Computed values

Within r2SCAN, CaMg13 (Fm-3c) is found to have an ε<sub>2</sub> at 0.5 eV excluding the intraband (Drude) term of 188, an ε<sub>2</sub> at 0.75 eV excluding the intraband (Drude) term of 145, an ε<sub>2</sub> at 1 eV excluding the intraband (Drude) term of 76, an ε<sub>2</sub> at 1.25 eV excluding the intraband (Drude) term of 59, an ε<sub>2</sub> at 1.5 eV excluding the intraband (Drude) term of 35 and an ε<sub>2</sub> at 2 eV excluding the intraband (Drude) term of 13. Sn<sub>2</sub>Se<sub>3</sub>S (Pmn2<sub>1</sub>) was studied in r2SCAN+rVV10, where its m*<sub>h</sub>,a equals 0.31 mₑ, its effective hole mass along the crystallographic c axis equals 1.4 mₑ and its hole eff. mass (b direction) equals 4.4 mₑ.